harmonic transition-state theory on rev-vdW-DF2 gives C₂H₅* → CH₃* + CH₂* on Si-terminated NbSi₂(10-12) (remark: this method missed its lab check on barriers; the surface itself rearranges) a decadic logarithm of the forward rate coefficient in s⁻¹ at 200 °C of -6.2, a decadic logarithm of the forward rate coefficient in s⁻¹ at 300 °C of -2.8, a decadic logarithm of the forward rate coefficient in s⁻¹ at 400 °C of -0.4 and a log10 kb (s⁻¹ per site, unit coverages) at 300 °C of -4.7. B3LYP-D4/C-PCM gives the intermediate in the aqueous cleavage of the Si-N bond of SiH3-NHSiH3 (a cluster model of hydrogen-rich nitride or polysilazane) by HF (3 further explicit waters, etchant at 1 mol/L, associative path; at this point: adduct) a Si–N distance to the leaving group of 2.111 Å, a d(Si–F) of the new bond of 1.746 Å and a ∠(new bond, bond to LG) of 178 degrees. r2SCAN+rVV10 gives 1,2,4-triazole adsorbed on diamond(100)-(2×1), with one H on each dimer atom (undissociated, 0.99 molecules/nm²) a min. nonbonded d(N···H), N in adsorbate, H in surface of 2.65 Å, a largest C-N bond length change, adsorbed minus free molecule of 0.001 Å, a largest C-H bond length change, adsorbed minus free molecule of 0.001 Å and a largest N-H bond length change, adsorbed minus free molecule of 0.001 Å. ωB97M-V//ωB97X-D3(BJ) gives the gas-phase dissociation GeI → Ge + I (remark: not checked against measurements; an atom's spin-orbit lowering may be too small) a BDE at 0 K of 2.78 eV. HSE06-D3(BJ)//r2SCAN+rVV10 predicts that the reaction [C2F3O2]* + Ru(tmm)(CO)3 → [C2F3O2]Ru(tmm)(CO)2* + CO (Ru(tmm)(CO)3 = tricarbonyl(trimethylenemethane)ruthenium) at a full inhibitor layer of CF3COOH (bound by CF3COOH + OH* → C2O2F3* + H2O; 3.4 per nm²) on OH-terminated amorphous SiO₂ (4.1 OH nm⁻²) (lateral cell area: 1.45 nm²) (remark: not checked against measurements; an unconfirmed saddle; one patch of a glass that a learned potential made; the slab has a lower form) has a transition-state energy relative to the separated reactants of 1.40 eV and an activation barrier from the adsorbed state of 1.92 eV. r2SCAN with HSE06 band edges gives the Mnᵢ defect in monoclinic HfO₂ (P2₁/c, no. 14) (remark: a lower state may be missing; less sure for a partly filled d or f shell; an unsure finite-size correction; the carriers may be the host's own; a charge may not be stable; the host's gap may be too narrow) a (4+/3+) defect level above the top of the valence band of 0.49 eV and a (4+/3+) defect level below the bottom of the conduction band of 5.20 eV. transition-state theory on optB88-vdW//r2SCAN+rVV10 gives the reaction HfCpCl3 → Hf(C5H5)Cl2* + Cl* (HfCpCl3 = trichloro(cyclopentadienyl)hafnium) at a full inhibitor layer of acetic acid (bound by AcOH → C2H3O2* + ½ H2; 7.4 per nm²), less one molecule per cell, on bare (110) face of tungsten (1.48 nm² slab cell, gas phase at 10 Pa) (remark: not checked against measurements; its electronic state is in doubt; the inhibitors move aside, over an unknown barrier; with estimated vibrations) a log10 of the first-order rate constant for reaction of the adsorbed species, in s⁻¹, at 250 °C of -12.1. HSE06 gives H_i near the SiO₂/Si₀.₇₅Ge₀.₂₅(001) interface, Si₀.₇₅Ge₀.₂₅ strained to Si (host a-SiO₂, depth from interface 2: 2.0 Å, bonded neighbors: 1 O at q = +1, 1 H at q = -1) (remark: one site in one model; the defect moves or rebonds away from this site; this method missed its lab check) an isotropic Si-29 hyperfine coupling constant of the atom with the largest spin density, charge state 0 of -274.2 MHz.